(100) B19 WIr surface, 11.1 Å film
functional: DFT (PBEsol)
density of states within about 0.2 eV of the Fermi level: 0.707 states/eV per atom

hexagonal InGaO3 (P63/mmc), Ge substituting for In, 25% Ge
functional: WC
calculated gap between filled and empty levels: 0.000 eV

(11-20) GeSiC2 surface (R3m), 7.9 Å film
functional: DFT (PBE)
remark: doubtful: it includes the strain energy of another functional's geometry
surface energy: 1.77 J/m2

wollastonite (CaSiO3) (P-1), Ga_Si (site 2 of 3), 1 in 6
functional: r²SCAN+rVV10
net spin moment of the cell: 1 μB
largest spin moment on one atom: 0.197 μB